DFT (r2SCAN) gives a neutral Pt vacancy in Hf2V3Pt (space group R-3m) (24-atom cell) a density of states within about 0.4 eV of the Fermi level of 0.990 states/eV per atom.
DFT (r2SCAN) predicts that a neutral Y vacancy (site 3 of 4) in Y6ScInN8 (space group P2/m) (32-atom cell, from the pure elements) has a formation energy of 9.63 eV.